Calculated properties

compound, space group, case, functional, remark, result
HfSiO4, I41/amd, "P on Si's site next to Ti on Hf's site, charge -1, spin 1, about Cs symmetry", DD-PBE0 on HSE06 geometries, -, integrated spin density summed over all Hf sites 0.02 electrons; integrated spin density summed over all O sites 0.21 electrons; integrated spin density summed over all P sites 0.00 electrons; integrated spin density summed over all Si sites 0.01 electrons; integrated spin density summed over all Ti sites 1.75 electrons
TiAlN2, I41/amd, "phosphorus diffusing interstitially, at rest P takes a site of N and pushes that atom out, in the fastest direction, within the (001) plane, under 1 bar of P2, as if the solution stayed dilute and no compound formed", r²SCAN+rVV10 + harmonic transition-state theory on rescaled r²SCAN geometries and vibrations, "not checked against measurements; the small cell strains the interstitial, raising its energy; the small cell strains the saddle, raising its energy; one saddle of the network is mostly a move of host atoms, with an assumed prefactor", log₁₀ of the permeability Φ (atoms m⁻¹ s⁻¹) at 100 °C -100.6; log₁₀ of the permeability Φ (atoms m⁻¹ s⁻¹) at 400 °C -48.0; log₁₀ of the permeability Φ (atoms m⁻¹ s⁻¹) at 800 °C -23.6
α-Al2O3, R-3c, "S on O's site, in its lowest form at each charge", r²SCAN, not checked against measurements, minimum principal component of the elastic dipole tensor for q = 0 (positive = expansive) 15.2 eV; median of the three elastic dipole tensor eigenvalues for the defect with charge 0 (positive when the crystal tends to expand) 21.3 eV; largest principal value of the elastic dipole tensor in charge state 0 (positive for lattice expansion) 29.9 eV
reaction Hf(CH3O)(MeCp)(CH3)* → Hf(CH3O)(CH3)* + (MeCp)* on Hf/N-terminated HfN(100), -, -, optB88-vdW//rev-vdW-DF2, this method puts whole depositions too far uphill, ΔE_rxn (species adsorbed separately) 0.55 eV